We ran PBEsol+D3(BJ) on Mg2Zn2CdS5 in Cm (remark: doubtful: it includes the strain energy of another functional's geometry) and found that its ΔE_mix vs. Imm2 Mg₂Zn₃S₅ and Imm2 Mg₂Cd₃S₅ is 3.446 meV per atom.